Calculated properties

Compound, Space group, System, Functional, Remark, Result
tetragonal Ca₂AgIn₈, No. 123, -, PBEsol, -, mean density of states in a window of roughly ±0.4 eV centred on E_F 0.423 states/eV per atom
tetragonal BaMg₆Sn₂, No. 123, "Al(Mg) (14-fold site), sublattice concentration 1/24", r2SCAN, -, mean density of states in a window of roughly ±0.4 eV centred on E_F 0.319 states/eV per atom
NbW3Se4Te4, Pm, "neutral Nb-on-Te antisite (site 2 of 4), 24-atom cell", r²SCAN+rVV10, -, mean density of states in a window of roughly ±0.4 eV centred on E_F 0.382 states/eV per atom
Ag11CuSn3Sb, Pmm2, "neutral Sn vacancy (next to 12 Ag), 32-atom cell", r2SCAN, -, mean density of states in a window of roughly ±0.4 eV centred on E_F 0.279 states/eV per atom
chromium aluminum carbide MAX phase, -, -, PBEsol, -, mean density of states in a window of roughly ±0.4 eV centred on E_F 0.843 states/eV per atom
tetragonal Sr₂MnFeO₆, No. 123, "neutral V(Sr), calculated in a cell of 40 atoms", r2SCAN, -, mean density of states in a window of roughly ±0.4 eV centred on E_F 0.260 states/eV per atom; near-E_F spin polarization 14.36 %; total spin magnetic moment of the cell 26.62 μB; largest on-site spin moment 2.979 μB
tetragonal Mg₅PtZn₄, No. 123, "Al(Mg) (next to 6 Mg and 8 Zn), sublattice concentration 1/20", MVS, doubtful, mean density of states in a window of roughly ±0.4 eV centred on E_F 0.267 states/eV per atom
monoclinic ZrNb₂V₃Ir₂, No. 5, -, r2SCAN, -, mean density of states in a window of roughly ±0.4 eV centred on E_F 0.744 states/eV per atom; mixing enthalpy with respect to P4̄m2 ZrNb₅Ir₂ and P4̄m2 ZrV₅Ir₂ 17.26 meV atom⁻¹